Within HISS, orthorhombic intermetallic TaNbFe (Imma, orthorhombic) is found to have an elastic-constant Debye temperature T<sub>D</sub> of 344.8 K.